Simulation summary

Compound & Space group & Functional & Volume [Å³ per atom] \\
\hline
Fe$_{5}$GaIn$_{2}$ & No. 123 & PBEsol & 14 \\